compound & space group & system & functional & elastic strain energy [meV atom⁻¹] & shear stress τ [GPa] \\
\hline
zinc silicon nitride & R3m, #160 & +6.75% shear, axes [1$\bar{1}$00] and [0001] & optB88-vdW & 10.78 & 4.662 \\